1. BaSrSb3(101) slab [Pnna, orthorhombic]: RPBE (remark: on (101), N next to Ba and Sr, H to Sb) energy of NH3's fragments side by side in RPBE 0.32 eV